First-principles data

According to HSE06, vacant O site near the junction of Si4O5N2 with the (001) surface of Si (within a-Si4O5N2, 4.3 Å beyond interface 1, first shell of 2 Si) (remark: one site in one model) has a net spin magnetic moment in charge state 0 of 0.00 μ_B and a smallest Si-Si interatomic distance across the vacant site (charge state 0) of 2.48 angstrom.
At the optB88-vdW//r2SCAN+rVV10 level, the reaction [C4H9O3P]H* + Hf(OtBu)4 → [C4H9O3P]Hf(OtBu)3* + tBuOH (Hf(OtBu)4 = tetrakis(tert-butoxo)hafnium) at a full inhibitor layer of butylphosphonic acid (bound by BuPO3H2 → PC4H10O3* + ½ H2; 5.4 per nm²), less one molecule per cell, on clean copper (111) surface (1.48 nm² supercell) (remark: not checked against measurements; a chelated product may be lower; a product has no bond to the surface, and might desorb; the reference layer relaxed to a lower form; the separated products may be too high) shows a ΔEr for non-interacting reactants going to non-interacting products of 1.04 eV.
At the rev-vdW-DF2 level, MoCl5* + H* → MoCl4* + HCl* on the Si-terminated (10-11) surface of hexagonal MoSi2 (remark: the surface itself rearranges; the saddle is only one stage's, and another may be higher; DFT didn't follow the whole path) shows a Mo–Cl distance in the transition state, breaking bond of 3.29 angstrom, a length of the forming Cl-H bond in the transition state of 1.31 angstrom, an absolute value of the transition-state imaginary frequency, frozen slab of 108 cm-1, a Q_ads^TS (Bader, net) of -1.28 e and a ZPE correction to the forward barrier of -0.02 eV.
According to r2SCAN, a Se atom occupying an O lattice site (Se_O) in monoclinic hafnium(IV) oxide in P2_1/c, monoclinic (charge +2, on the O site with 3 Hf at 2.04 to 2.14 Å, atom: O with 1 Se at 1.92 Å and 3 Hf at 2.13 to 2.25 Å, 1.9 Å from the defect) has a ground-state partial charge on oxygen from Bader analysis of -1.16 e and a Bader charge difference Δq of O (defective minus pristine crystal) of 0.13 e.
At the DD-RSH-CAM level, a Zr atom occupying a Sn lattice site (Zr_Sn) in alpha-tin(II) oxide (remark: an unsure finite-size correction; a charge may not be stable; less sure for a partly filled d or f shell; the host's gap may be too wide; this method missed its lab check) shows a (+/2+) charge transition level above the VBM of 0.20 eV and a (+/2+) charge transition level below the CBM of 0.30 eV.
At the rev-vdW-DF2 level, MoOCl3 adsorbed on Mo(110) precovered with 5.3 Cl per nm² (1.12 nm² cell) (remark: the layer rearranges into a higher form than its reference, and a lower one may exist; it may split as it lands) shows a shortest bond from adsorbate Mo to surface Mo of 2.31 angstrom, a nearest-neighbour Cl_ads–Mo_surf distance of 2.47 angstrom, a nearest-neighbour O_ads–Mo_surf distance of 2.02 angstrom, a longest Mo-Cl bond length in the adsorbate of 2.67 angstrom and an intramolecular Mo–O bond length of the adsorbed species of 1.98 angstrom.
At the a collision-limit estimate on r2SCAN-D4//PBE0-D3(BJ) level, the gas-phase reaction SnCl(OiPr)3 → Sn(OiPr)3 + Cl (remark: not checked against measurements) shows an upper bound on log10(k∞/s⁻¹) at 200 °C of -22.9, an upper bound on log10(k∞/s⁻¹) at 300 °C of -16.0 and an upper bound on log10(k∞/s⁻¹) at 400 °C of -11.2.
At the r2SCAN level, a Nb atom occupying a Si lattice site (Nb_Si) in ordered Ge0.25Si0.75 in P-4m2, tetragonal (at the 2g position of the ordered alloy, a site surrounded by 2 Si and 2 Ge atoms at 2.38 Å on average) shows a Nb–Si nearest-neighbour bond length for charge +1 of 2.46 angstrom, a displacement of Nb from the lattice site in charge state +1 of 0.90 angstrom, a Nb–Si nearest-neighbour bond length for charge 0 of 2.47 angstrom, a displacement of Nb from the lattice site in charge state 0 of 0.51 angstrom, a Nb–Si nearest-neighbour bond length for charge -1 of 2.51 angstrom and a displacement of Nb from the lattice site in charge state -1 of 0.02 angstrom.
At the PBEsol ΔSCF on r2SCAN+rVV10 geometries level, a Cl atom (bonded to Al; accepting an H bond from O; one of 3 alike) of intact adsorbed AlCl3 on 4H-SiC(0001), with one OH on each top Si atom (coverage 1.02 per nm²) (remark: its lab check passed, but had no case like this; an idealized termination) shows a binding energy Eb of the chlorine 2p3/2 level with respect to the vacuum level of the surface without adsorbates (calibrated to one measured line) of 202.89 eV.
At the r2SCAN ΔSCF level, an In atom (neighbours O at 2.11, 2.17, 2.20, 2.32 and 2.40 Å; H at 1.82 Å; nearest metal Ga at 3.04 Å; 1.82 Å from the defect) at an O vacancy holding one H (charge -1; as H on metal; the missing O was bonded to 2 In and 1 Ga; nearest metals In at 1.9 Å, In at 2.5 Å, Ga at 3.1 Å, Ga at 3.7 Å and Ga at 3.8 Å) in amorphous InGaZnO4 (a-InGaZnO4) (remark: not checked against measurements; a learned potential made the glass; it may ionize in a larger cell; metals trap two of the electrons, and in HSE06 such forms are almost never as stable as charge +1; without the cell's charged background, about 0.2 eV higher per unit of positive charge) shows an In 3d chemical shift in binding energy, referenced to the average of all In sites in the defect-free film of -0.44 eV.
At the one-shot HSE06 on r2SCAN+rVV10 orbitals and geometries level, a free-standing (110) film of 4 cation layers cut from non-polar orthorhombic (Pbcn) ZrO2 (indexed on a 5.0 × 5.6 × 5.2 Å cell, with 3 H2O taken up on each face per 39 Å² cell) (remark: the same calculation in r2SCAN+rVV10 missed its lab check; the Pbcn crystal isn't quite a minimum; it may have no barrier to the lower form; only metastable) shows a surface formation energy (mean of both faces, relative to the crystal and free H2O at 0 K) of -0.19 J/m^2 and an energy of adsorption on the initially bare film, per H2O (negative when energetically favoured) of -1.327 eV.
At the r2SCAN on r2SCAN+rVV10 geometries level, a surface Ru atom (bonded to 9 Ru, and to Cl of the adsorbate; 1.2 Å below the adsorbate-free surface's top heavy atom; one of 3 alike) beside reacted InCl3 (split into In (on Ru) and 3 × Cl (on Ru)) on Ru(0001) surface with a 1/4 ML p(2×2) oxygen adlayer in hcp hollow sites (at a coverage of 0.99/nm²) (remark: other products may be lower) shows a Bader effective charge of ruthenium in the ground state of 0.16 e and a QTAIM charge of Ru in the presence of the core hole, including the hole's charge of -0.15 e.
According to rev-vdW-DF2, CO on Se's site in free-standing monolayer 2H-WSe2 (remark: such values missed their lab check) has a (0/+) charge transition level above the VBM of -0.25 eV, a (0/+) charge transition level below the CBM of 1.85 eV, a (+1/0) transition level referenced to vacuum of -5.56 eV, a (−/0) charge transition level above the VBM of 0.97 eV, a (−/0) charge transition level below the CBM of 0.63 eV and a (0/-1) transition level referenced to vacuum of -4.34 eV.
According to LDA, Sr-Ge co-doped wurtzite AlN with 8.33% Sr and 8.33% Ge on the cation sites (σ = 0, monodomain, single SQS configuration, Al40Sr4Ge4N48) (remark: not checked against measurements) has an elastic modulus C11 of 325 GPa, an elastic modulus C12 of 130 GPa, an elastic modulus C13 of 111 GPa, an elastic modulus C33 of 323 GPa and an elastic modulus C44 of 92 GPa.
At the r2SCAN+rVV10 level, the (10-10)-oriented 180° domain wall in Zn0.500Mg0.500O with the wurtzite structure (inversion boundary IDB* with zigzag structure, one sample of random alloy disorder on 216 sites) (remark: not checked against measurements) shows a domain wall energy of 160 mJ/m² and an average domain wall migration barrier per unit area for a one-step advance of a flat wall of 208 mJ/m².
At the CCSD(T)//ωB97X-D3(BJ) level, the ionizing collision of an electron with a free CH2FCH2 molecule producing C2H4 + F⁺ + 2e (parent molecule: 2-fluoroethyl radical) (remark: not checked against measurements) shows a 0 K thermochemical threshold energy of 19.25 eV.